DFT results

Q: What does r2SCAN with semicore states give for an O atom (bonded to 1 In, 1 Ga and 2 Zn at 1.84 to 2.18 Å) in amorphous InGaZnO4 of low density (5.53 g/cm³) (defect-free, quenched sample 6) (remark: such values missed their lab check; a learned potential made the glass)?
A: The ¹⁷O C_Q is -3.22 MHz.

Q: What does HSE06 on r2SCAN geometries give for an O atom (bonded to 2 Ga and 1 Zn at 1.83 to 2.09 Å) in amorphous In-Ga-Zn-O (In:Ga:Zn = 1:2:1) (non-defective cell, melt-quench realization 2) (remark: such values missed their lab check; a learned potential made the glass)?
A: The ¹⁷O C_Q is 4.19 MHz.